DFT results

Within RPBE ΔSCF on r²SCAN+rVV10 geometries, a surface W atom (bonded to 10 W, and to 2 Si of the adsorbate; 0.1 Å above the adsorbate-free surface's top heavy atom) beside reacted Si2H6 (split into 2 × SiH3 (on W)) on adsorbate-free W (110) facet (at a coverage of 0.88/nm²) (remark: its lab check passed, but had no case like this; other products may be lower) is found to have a core-level W 4f7/2 binding energy (from the Fermi level, calibrated to one measured line) of 31.11 eV and a core-level W 4f7/2 binding-energy shift (relative to the substrate's own line) of -0.28 eV.
Within r²SCAN+rVV10, HNEt2 adsorbed on bare Ru(0001) (coverage 0.99 per nm², intact) is found to have a shortest bond from adsorbate N to surface Ru of 2.24 Å, a largest change in C-N bond length on adsorption of 0.033 Å and a largest change in C-H bond length on adsorption of -0.012 Å.
the gas-phase dissociation Ru(acac)3⁻ → Ru(acac)2⁻ + acac (acac: acetylacetonato) was studied in ωB97M-V//ωB97X-D3(BJ) (remark: not checked against measurements), where its dissociation energy at 0 K equals 3.90 eV.
atomic boron adsorbed as a layer on Co(0001) (lateral cell area: 0.85 nm²) was studied in RPBE//rev-vdW-DF2 (remark: not checked against measurements; the surface itself rearranges; lies above a mixture of thinner and denser layers in rev-vdW-DF2), where its mean formation energy per adsorbate (16.5 per nm², against BH3(g) and H2(g)) equals -0.80 eV and its mean formation energy per adsorbate (18.8 per nm², against BH3(g) and H2(g)) equals -0.81 eV.
Within PBE0-D3(BJ)//ωB97X-D3(BJ), dissociative electron attachment to gas-phase GeCl$_3$I yielding Cl⁻ and GeCl$_2$I (remark: not checked against measurements) is found to have a thermochemical threshold energy at 0 K of 0.08 eV.
Within HSE06 on r²SCAN geometries, an In atom (bonded to 5 O at 2.06 to 2.29 Å) in amorphous InGaZnO4 of low density (5.24 g/cm³) (defect-free, quenched sample 6) (remark: such values missed their lab check, which had only other elements; a learned potential made the glass; the sign means little, as η is near 1) is found to have a quadrupole coupling C_Q of ¹¹⁵In of -179 MHz.
Within CCSD(T)//ωB97X-D3(BJ), the gas-phase oxidative addition IrCl3 + SiH4 → IrH(SiH3)Cl3 (remark: the same calculation in ωB97M-V missed its lab check on activation energies; spin-contaminated; a lower saddle may exist; strong spin-orbit coupling is left out; its basis overbinds saddles with such heavy atoms, so the barrier is probably too low) is found to have a transition-state enthalpy at 298 K (relative to the separated reactants, singlet path, step 2 of 2) of -98.5 kJ/mol.
Ni(dmap)2 adsorbed on Ni/Si-terminated NiSi(111) (dmap: 1-dimethylamino-2-propoxide) was studied in detailed balance with unit sticking on rev-vdW-DF2 (remark: this method missed its lab check on binding energies; some starts fell apart, so it may be short-lived), where its log10 of the desorption rate constant in s⁻¹ (200 °C) equals -8.2, its log10 of the desorption rate constant in s⁻¹ (300 °C) equals -3.6 and its log10 of the desorption rate constant in s⁻¹ (400 °C) equals -0.4.
the gas-phase dissociation SiHMeCl2 → SiHMeCl + Cl was studied in CCSD(T)//ωB97X-D3(BJ) (remark: not checked against measurements), where its bond dissociation energy at 0 K equals 4.83 eV.
layered hexagonal (held flat) AlN with La on 16.7% of the cation sites, with the dopants filling adjacent basal planes in turn (stress-free, Al40La8N48 cell) was studied in r2SCAN meta-GGA (remark: not checked against measurements), where its lattice constant a equals 3.464 Å and its lattice constant c equals 4.575 Å.
An O atom (bonded to C and Si) of intact adsorbed SiPh(OMe)3 on hydroxylated monoclinic HfO2(-111), with 2.3 terminal OH and 2.3 bridging OH per nm² (coverage 0.76 per nm²) was studied in PBEsol ΔSCF on r²SCAN+rVV10 geometries (remark: its lab check passed, but had no case like this), where its core-level O 1s binding energy (from the vacuum level of the adsorbate-free surface, calibrated to one measured line) equals 536.60 eV and its core-level O 1s binding-energy shift (relative to the substrate's own line) equals 1.26 eV.
a 6-layer stack of BN in Ab Bc Ca Ab Bc Ca stacking (sites lettered from the bottom, anions in capitals) was studied in DFT-LDA (remark: not checked against measurements), where its mean electrostatic potential at layer 2's atoms minus layer 1's (from the bottom) equals 163.3 mV, its mean electrostatic potential at layer 3's atoms minus layer 2's (from the bottom) equals 147.8 mV, its mean electrostatic potential at layer 4's atoms minus layer 3's (from the bottom) equals 147.8 mV, its mean electrostatic potential at layer 5's atoms minus layer 4's (from the bottom) equals 147.8 mV and its mean electrostatic potential at layer 6's atoms minus layer 5's (from the bottom) equals 131.4 mV.